Computed values

transition-state theory on r²SCAN+rVV10 run on bare TiN(100), reaction Ru(dmbd)(CO)3 → Ru(dmbd)(CO)2* + CO* (Ru(dmbd)(CO)3 = tricarbonyl(2,3-dimethylbutadiene)ruthenium) at a full inhibitor layer of ethanol (bound by EtOH → C2H5O* + ½ H2; 6.7 per nm²), less one molecule per cell,, 1.78 nm² cell, gas at 10 Pa (remark: not checked against measurements; with estimated vibrations) finished: log10(k_rev/s⁻¹) at 250 °C = 5.2
transition-state theory on rev-vdW-DF2//r²SCAN+rVV10 run on clean (110) facet of W, reaction Ru(cymene)(chd) → RuC16H20* + H* + H* (in which further bonds part too; Ru(cymene)(chd) = (1,3-cyclohexadiene)(p-cymene)ruthenium), 10 Pa gas pressure, 1.13 nm² cell (remark: this method missed its lab check on sticking probabilities; from a constrained structure, not a true saddle; other bonds change too; with estimated vibrations) finished: log10(k_rev/s⁻¹) at 250 °C = -18.1